formula  symmetry  system  theory  result
LiRbClBr  R3m, no. 160  -  DFT (PBE)  theoretical E<sub>g</sub> 4.4 eV
MgPb<sub>2</sub>S<sub>2</sub>Se  P-3m1, no. 164  (0001) plane strained biaxially by +3%  GW (G0W0@LDA)  theoretical smallest valence-to-conduction band gap at the same k-point 1.180 eV
sulfur (S)  P3<sub>2</sub>21, no. 154  (0001) plane strained biaxially by +0.75%  r²SCAN+D3(BJ)  directional harmonic mean hole mass ⟨1/m<sub>h</sub>*⟩⁻¹ 1.492 m0; strain energy per atom 0.069 meV per atom; average in-plane stress (tensile positive) 0.181 GPa
LaCo<sub>3</sub>B  Pm-3m, no. 221  -  DFT (PBEsol)  magnetic moment 0.1 Bohr magnetons per atom